DFT results

## ZnAl2GeN4 [I-42m]
r²SCAN results
surface energy of the most stable (001) termination: 2.065 J/m²